Simulation summary

- reaction Ru(PhEt)(chd)* + O* → Ru(chd)* + cyclo[C(CH2CH3)CH(O)CHCHCHCH]* on Ru(10-11), PhEt: ethylbenzene, chd: 1,3-cyclohexadiene: harmonic transition-state theory on optB88-vdW//rev-vdW-DF2 (remark: the same calculation in rev-vdW-DF2 missed its lab check on barriers; an adsorbate's ring lies on the surface, and has nearly left its metal; a lower path, on which other bonds change too, may exist; only an estimate, as no saddle converged) log10 of the backward rate constant in s⁻¹ (300 °C, per site at unit coverages) -14.6